Calculated properties

r²SCAN+rVV10 gives SrLaAgS3 (space group P21/m) an electron DOS effective mass of 1.3 mₑ, an effective density of states at the conduction band edge at 300 K of 3.6e+19 cm⁻³, a spacing of the two lowest CBs of 0.00 eV, an effective hole mass of 0.96 mₑ, a density-of-states mass md* for holes of 1.4 mₑ and an effective density of states in the valence band at 300 K of 4.3e+19 cm⁻³. r2SCAN meta-GGA predicts that tetragonal Cu6TaVS8 (space group P-4m2) has an electron DOS effective mass of 1.9 mₑ, an effective density of states at the conduction band edge at 300 K of 6.7e+19 cm⁻³, a spacing of the two lowest CBs of 0.02 eV, an effective hole mass of 0.94 mₑ, a density-of-states mass md* for holes of 2.1 mₑ and an effective density of states in the valence band at 300 K of 7.8e+19 cm⁻³. r²SCAN+rVV10 gives orthorhombic Rb4BiF (space group Cmcm) an electron DOS effective mass of 0.14 mₑ, an effective density of states at the conduction band edge at 300 K of 1.4e+18 cm⁻³, a spacing of the two lowest CBs of 1.03 eV, an effective hole mass of 1.2 mₑ, a density-of-states mass md* for holes of 1.4 mₑ and an effective density of states in the valence band at 300 K of 4.3e+19 cm⁻³. r²SCAN+rVV10 gives orthorhombic C14H6CuN7 (space group C222_1) an electron DOS effective mass of 3.9 mₑ, an effective density of states at the conduction band edge at 300 K of 1.9e+20 cm⁻³, a spacing of the two lowest CBs of 0.00 eV, an effective hole mass of 31 mₑ, a density-of-states mass md* for holes of 18 mₑ and an effective density of states in the valence band at 300 K of 1.8e+21 cm⁻³. r²SCAN+rVV10 gives Fr3PtH5 (space group P4/mbm) an electron DOS effective mass of 1.3 mₑ, an effective density of states at the conduction band edge at 300 K of 3.8e+19 cm⁻³, a spacing of the two lowest CBs of 0.00 eV, an effective hole mass of 0.61 mₑ, a density-of-states mass md* for holes of 0.59 mₑ and an effective density of states in the valence band at 300 K of 1.1e+19 cm⁻³. r²SCAN+rVV10 gives cubic Fr2PdBr6 (space group Fm-3m) an electron DOS effective mass of 1.3 mₑ, an effective density of states at the conduction band edge at 300 K of 3.5e+19 cm⁻³, a spacing of the two lowest CBs of 0.74 eV, an effective hole mass of 1.9 mₑ, a density-of-states mass md* for holes of 7.2 mₑ and an effective density of states in the valence band at 300 K of 4.8e+20 cm⁻³. r²SCAN+U+rVV10 predicts that Mn(BF4)2 (space group C2/m) has an electron DOS effective mass of 12 mₑ, an effective density of states at the conduction band edge at 300 K of 1e+21 cm⁻³, an energy offset of the next same-spin conduction band of 0.00 eV, an exchange splitting between the conduction band minima of the two spin channels of 0.16 eV, an effective hole mass of 11 mₑ and a density-of-states mass md* for holes of 15 mₑ. r2SCAN meta-GGA gives leonardsenite (MgAlF5·2H2O) an electron DOS effective mass of 0.55 mₑ, an effective density of states at the conduction band edge at 300 K of 1e+19 cm⁻³, a spacing of the two lowest CBs of 3.51 eV, an effective hole mass of 8.9 mₑ, a density-of-states mass md* for holes of 12 mₑ and an effective density of states in the valence band at 300 K of 1e+21 cm⁻³.